KPtF6 (R-3m); vdW-DF-C09; density of states within about 0.4 eV of the Fermi level 0.893 states/eV per atom
Ta15W (Pm-3m); OFR2; density of states within about 0.4 eV of the Fermi level 1.261 states/eV per atom
tetragonal Mg₃La₄Ag (P4/mmm, no. 123), In_Ag, 1 in 4; r2SCAN+SOC; density of states within about 0.4 eV of the Fermi level 1.002 states/eV per atom
rhombohedral Hf₆TiN₇ (R3̄, no. 148), neutral Ti_Hf, 28-atom cell; r2SCAN+SOC; density of states within about 0.4 eV of the Fermi level 0.347 states/eV per atom
rhombohedral Co₄NiCu (R3, no. 146), Rh_Co (next to 6 Co, 3 Cu and 3 Ni), 1 in 16; HISS (remark: doubtful: the cell isn't fully relaxed); density of states within about 0.4 eV of the Fermi level 0.262 states/eV per atom; spin polarisation near the Fermi level -21.15 %; net spin moment of the cell 33.98 μB; largest spin moment on one atom 2.029 μB
rhombohedral CaCu₃S₃ (R3̄, no. 148); r2SCAN+rVV10; density of states within about 0.4 eV of the Fermi level 0.634 states/eV per atom
orthorhombic Zr₃GaN (Cmcm, no. 63), O_N, 1 in 6; DFT (PBEsol); density of states within about 0.4 eV of the Fermi level 0.595 states/eV per atom
monoclinic CoPdMnNi (C2/m, no. 12); DFT (r2SCAN); density of states within about 0.4 eV of the Fermi level 0.738 states/eV per atom; spin polarisation near the Fermi level -40.13 %; largest spin moment on one atom 3.495 μB
orthorhombic La₂Ru₅Si₄ (Fmmm, no. 69); DFT (PBEsol); density of states within about 0.4 eV of the Fermi level 0.385 states/eV per atom; shear modulus (Hill average) 82.06 GPa; Young's modulus (Hill average) 210.1 GPa; Poisson's ratio (Hill average) 0.280
AuBiOS (Cmme), neutral H interstitial, 32-atom cell; WC; density of states within about 0.4 eV of the Fermi level 0.101 states/eV per atom
cubic PdAl₂ (Fm3̄m, no. 225), Ca_Pd, 12.5% Ca; DFT (PBEsol); density of states within about 0.4 eV of the Fermi level 0.349 states/eV per atom
orthorhombic Mg₁₄ZrAl (Amm2, no. 38), Pb_Mg (site 5 of 7), 1 in 28; DFT (r2SCAN); density of states within about 0.4 eV of the Fermi level 0.450 states/eV per atom